Relaxed structures from a DFT study of these cases:
- Ga in place of one Ti atom 0.4 Å below the Si/Ti-terminated TiSi(210) surface; axes b < c < a
- Ga in place of one Ti atom 0.8 Å below the Si/Ti-terminated TiSi(210) surface; axes b < c < a
- Ga in place of one Ti atom 3.1 Å below the Si/Ti-terminated TiSi(210) surface; axes b < c < a
- Ga in place of one Ti atom 5.1 Å below the Si/Ti-terminated TiSi(210) surface; axes b < c < a

They can include metastable forms, forms that only their symmetry keeps from distorting, and reference structures, such as a clean host or a free molecule. Many lattices were held, and may come from another functional. Learned potentials proposed many of the starting structures, and made any amorphous part.

A slab (1 Ga, 40 Si and 39 Ti atoms), relaxed in rev-vdW-DF2 with the first 24 atoms held:
80
Lattice="10.9641 0 0 -4.5495 8.8918 0 0 0 24" pbc="T T F"
Si 2.249 3.132 5.5
Si 7.063 4.437 5.5
Si -0.026 7.578 5.5
Si 4.788 8.883 5.5
Ti 0.701 1.08 5.642
Ti 4.493 4.382 5.642
Ti -1.574 5.526 5.642
Ti 2.218 8.828 5.642
Ti 3.853 1.25 6.136
Ti 8.75 2.393 6.136
Ti 1.578 5.696 6.136
Ti 6.475 6.839 6.136
Si 6.18 2.338 6.278
Si 0.03 3.644 6.278
Si 3.905 6.785 6.278
Si -2.245 8.089 6.278
Si -0.157 1.901 7.926
Si 4.657 3.206 7.926
Si -2.432 6.347 7.926
Si 2.382 7.652 7.926
Ti 2.087 3.151 8.068
Ti 6.984 4.295 8.068
Ti -0.188 7.597 8.068
Ti 4.709 8.741 8.068
Ti 1.443 0.03 8.572
Ti 6.355 1.152 8.572
Ti -0.831 4.475 8.58
Ti 4.076 5.598 8.577
Si 3.775 1.109 8.696
Si 8.593 2.408 8.702
Si 1.497 5.559 8.695
Si 6.317 6.853 8.701
Si 8.413 0.679 10.37
Si 2.263 1.974 10.355
Si 6.137 5.123 10.37
Si -0.01 6.427 10.363
Ti -0.31 1.925 10.502
Ti 4.583 3.07 10.493
Ti -2.587 6.367 10.497
Ti 2.316 7.515 10.49
Ti 7.758 3.245 10.982
Ti 1.689 4.383 10.969
Ti 5.474 7.685 10.979
Ti -0.592 8.836 10.974
Si 6.199 1.199 11.137
Si -0.879 4.332 11.149
Si 3.924 5.639 11.149
Si -3.164 8.771 11.136
Si -0.138 0.762 12.767
Si 3.752 3.876 12.769
Si -2.415 5.222 12.764
Si 1.473 8.342 12.754
Ti 2.18 1.832 12.927
Ti 8.241 0.725 12.967
Ti 5.964 5.161 12.969
Ti -0.09 6.297 12.95
Ti 5.363 2.021 13.425
Ti -0.726 3.157 13.446
Ti 3.05 6.453 13.441
Ti -3.011 7.611 13.433
Si 1.535 4.371 13.52
Si 5.353 7.602 13.544
Si 7.648 3.166 13.555
Si -0.727 8.83 13.567
Ti -0.173 0.619 15.288
Ti 3.611 3.933 15.276
Ti -2.455 5.117 15.28
Ti 1.353 8.369 15.269
Si 1.265 2.8 15.376
Si 6.206 3.925 15.444
Si -0.922 7.149 15.39
Si 3.927 8.373 15.438
Ti 7.865 1.902 15.701
Ti 0.689 5.277 15.692
Ti 5.584 6.345 15.681
Ga 2.82 0.848 15.777
Si 5.216 1.866 16.093
Si -0.932 3.187 16.141
Si 2.985 6.29 16.112
Si -3.211 7.547 16.108

A slab (1 Ga, 40 Si and 39 Ti atoms), relaxed in rev-vdW-DF2 with the first 24 atoms held:
80
Lattice="10.9641 0 0 -4.5495 8.8918 0 0 0 24" pbc="T T F"
Si 2.249 3.132 5.5
Si 7.063 4.437 5.5
Si -0.026 7.578 5.5
Si 4.788 8.883 5.5
Ti 0.701 1.08 5.642
Ti 4.493 4.382 5.642
Ti -1.574 5.526 5.642
Ti 2.218 8.828 5.642
Ti 3.853 1.25 6.136
Ti 8.75 2.393 6.136
Ti 1.578 5.696 6.136
Ti 6.475 6.839 6.136
Si 6.18 2.338 6.278
Si 0.03 3.644 6.278
Si 3.905 6.785 6.278
Si -2.245 8.089 6.278
Si -0.157 1.901 7.926
Si 4.657 3.206 7.926
Si -2.432 6.347 7.926
Si 2.382 7.652 7.926
Ti 2.087 3.151 8.068
Ti 6.984 4.295 8.068
Ti -0.188 7.597 8.068
Ti 4.709 8.741 8.068
Ti 1.442 0.027 8.575
Ti 6.352 1.152 8.574
Ti -0.832 4.477 8.571
Ti 4.076 5.6 8.579
Si 3.772 1.113 8.694
Si 8.594 2.406 8.699
Si 1.495 5.557 8.693
Si 6.315 6.852 8.701
Si 8.414 0.674 10.367
Si 2.264 1.977 10.358
Si 6.134 5.118 10.367
Si -0.007 6.425 10.362
Ti -0.31 1.922 10.498
Ti 4.576 3.069 10.504
Ti -2.585 6.367 10.49
Ti 2.322 7.501 10.498
Ti 7.757 3.244 10.975
Ti 1.687 4.382 10.961
Ti 5.472 7.675 10.988
Ti -0.59 8.837 10.971
Si 6.202 1.203 11.142
Si -0.882 4.328 11.13
Si -3.162 8.768 11.136
Si 3.929 5.619 11.167
Si 1.479 8.329 12.743
Si -0.136 0.76 12.756
Si -2.397 5.224 12.754
Ti 2.2 1.814 12.922
Si 3.763 3.897 12.856
Ti -0.081 6.283 12.949
Ti 8.247 0.713 12.963
Ti 5.993 5.161 12.958
Ti -0.718 3.158 13.42
Ti -2.993 7.615 13.439
Ti 5.379 1.996 13.453
Si 7.666 3.161 13.533
Si 1.531 4.388 13.512
Ti 3.066 6.462 13.467
Si -0.721 8.811 13.541
Si 5.378 7.586 13.556
Ti 1.357 8.34 15.246
Ti -0.173 0.645 15.265
Si 1.305 2.756 15.329
Ti -2.418 5.097 15.262
Si 6.279 3.918 15.426
Si -0.939 7.198 15.44
Si 3.952 8.393 15.432
Ti 3.017 0.907 15.684
Ti 7.913 1.935 15.697
Ti 0.72 5.312 15.68
Ti 5.622 6.342 15.713
Ga 3.704 3.91 15.767
Si -0.876 3.208 16.115
Si -3.168 7.665 16.116
Si 5.388 1.759 16.175
Si 3.011 6.384 16.219

A slab (1 Ga, 40 Si and 39 Ti atoms), relaxed in rev-vdW-DF2 with the first 24 atoms held:
80
Lattice="10.9641 0 0 -4.5495 8.8918 0 0 0 24" pbc="T T F"
Si 2.249 3.132 5.5
Si 7.063 4.437 5.5
Si -0.026 7.578 5.5
Si 4.788 8.883 5.5
Ti 0.701 1.08 5.642
Ti 4.493 4.382 5.642
Ti -1.574 5.526 5.642
Ti 2.218 8.828 5.642
Ti 3.853 1.25 6.136
Ti 8.75 2.393 6.136
Ti 1.578 5.696 6.136
Ti 6.475 6.839 6.136
Si 6.18 2.338 6.278
Si 0.03 3.644 6.278
Si 3.905 6.785 6.278
Si -2.245 8.089 6.278
Si -0.157 1.901 7.926
Si 4.657 3.206 7.926
Si -2.432 6.347 7.926
Si 2.382 7.652 7.926
Ti 2.087 3.151 8.068
Ti 6.984 4.295 8.068
Ti -0.188 7.597 8.068
Ti 4.709 8.741 8.068
Ti 1.442 0.034 8.581
Ti 6.348 1.147 8.565
Ti -0.836 4.469 8.586
Ti 4.079 5.598 8.576
Si 3.77 1.113 8.69
Si 8.593 2.388 8.712
Si 1.493 5.56 8.696
Si 6.32 6.853 8.696
Si 8.437 0.698 10.447
Si 2.277 1.984 10.37
Si 6.14 5.122 10.366
Si -0.015 6.428 10.37
Ti -0.294 1.93 10.481
Ti 4.589 3.067 10.491
Ti -2.587 6.375 10.505
Ti 2.306 7.508 10.463
Ti 7.758 3.26 10.993
Ti 1.696 4.396 10.975
Ti 5.514 7.685 10.965
Ti -0.569 8.846 10.963
Si 6.22 1.216 11.141
Si 3.928 5.658 11.146
Si -3.136 8.792 11.148
Si -0.875 4.323 11.159
Si -0.195 0.768 12.73
Si 1.495 8.331 12.739
Si 3.77 3.886 12.764
Si -2.407 5.241 12.775
Ti 2.198 1.825 12.97
Ti 5.992 5.17 12.963
Ti -0.078 6.281 12.965
Ti 3.079 6.471 13.443
Ti -2.99 7.636 13.444
Ti 5.388 2.013 13.466
Ti -0.713 3.18 13.481
Si 1.556 4.365 13.544
Si -0.701 8.814 13.542
Si 7.666 3.182 13.595
Si 5.398 7.59 13.551
Ga 8.093 0.495 13.811
Ti -0.231 0.664 15.299
Ti 3.608 3.961 15.276
Ti -2.458 5.124 15.283
Ti 1.372 8.424 15.305
Si -0.926 7.211 15.435
Si 1.327 2.75 15.451
Si 6.188 3.992 15.465
Ti 2.975 0.865 15.681
Ti 0.693 5.296 15.689
Ti 5.604 6.447 15.722
Ti 7.869 2.011 15.877
Si 5.243 1.913 16.144
Si -0.9 3.248 16.146
Si 2.98 6.329 16.112
Si -3.168 7.68 16.103
Si 3.97 8.46 16.181

A slab (1 Ga, 40 Si and 39 Ti atoms), relaxed in rev-vdW-DF2 with the first 24 atoms held:
80
Lattice="10.9641 0 0 -4.5495 8.8918 0 0 0 24" pbc="T T F"
Si 2.249 3.132 5.5
Si 7.063 4.437 5.5
Si -0.026 7.578 5.5
Si 4.788 8.883 5.5
Ti 0.701 1.08 5.642
Ti 4.493 4.382 5.642
Ti -1.574 5.526 5.642
Ti 2.218 8.828 5.642
Ti 3.853 1.25 6.136
Ti 8.75 2.393 6.136
Ti 1.578 5.696 6.136
Ti 6.475 6.839 6.136
Si 6.18 2.338 6.278
Si 0.03 3.644 6.278
Si 3.905 6.785 6.278
Si -2.245 8.089 6.278
Si -0.157 1.901 7.926
Si 4.657 3.206 7.926
Si -2.432 6.347 7.926
Si 2.382 7.652 7.926
Ti 2.087 3.151 8.068
Ti 6.984 4.295 8.068
Ti -0.188 7.597 8.068
Ti 4.709 8.741 8.068
Ti 1.459 0.032 8.576
Ti 6.349 1.159 8.576
Ti -0.835 4.477 8.577
Ti 4.06 5.587 8.562
Si 3.775 1.118 8.702
Si 8.591 2.427 8.681
Si 1.487 5.558 8.698
Si 6.336 6.845 8.695
Si 8.314 0.768 10.336
Si 2.255 1.967 10.369
Si 6.127 5.094 10.359
Si -0.02 6.42 10.37
Ti -0.33 1.902 10.502
Ti 4.562 3.076 10.491
Ti -2.598 6.371 10.489
Ti 2.298 7.512 10.495
Ga 5.276 7.81 10.85
Ti 7.729 3.243 10.968
Ti 1.663 4.372 10.981
Ti -0.588 8.833 10.976
Si -0.903 4.319 11.144
Si 6.153 1.21 11.156
Si 3.905 5.623 11.161
Si -3.174 8.777 11.157
Si -0.135 0.815 12.793
Si 3.732 3.869 12.77
Si -2.427 5.231 12.762
Si 1.485 8.318 12.767
Ti 8.241 0.717 12.952
Ti 2.196 1.811 12.981
Ti 5.943 5.159 12.956
Ti -0.084 6.262 12.965
Ti 5.333 2.002 13.448
Ti -0.745 3.171 13.452
Si 7.627 3.159 13.54
Ti 3.058 6.432 13.473
Ti -2.988 7.605 13.473
Si -0.72 8.789 13.548
Si 1.536 4.338 13.556
Si 5.346 7.623 13.55
Ti -0.2 0.642 15.286
Ti 3.61 3.925 15.276
Ti -2.471 5.087 15.27
Ti 1.336 8.363 15.275
Si 6.193 3.923 15.439
Si 1.325 2.738 15.473
Si -0.95 7.175 15.455
Si 3.916 8.369 15.454
Ti 2.956 0.827 15.686
Ti 7.888 1.913 15.682
Ti 0.688 5.278 15.708
Ti 5.611 6.355 15.693
Si 5.258 1.84 16.113
Si -0.919 3.194 16.121
Si 2.985 6.284 16.138
Si -3.197 7.637 16.125
